With MACE-MPA-0+D3(BJ) (machine-learned potential), we obtain for Mg5Zn2O7 (C2/m, monoclinic) (+3% (100) biaxial strain) a volume of 9.9 Å³/atom.